## O adatom on Ru(10-15) precovered with 8.9 O atoms per nm², A = 1.35 nm²
rev-vdW-DF2 results
remark: this method missed its lab check on clean surfaces; the layer rearranges into a higher form than its reference, and a lower one may exist; the search may have missed a lower arrangement of the layer
formation energy relative to H2O(g) and H2(g): 0.51 eV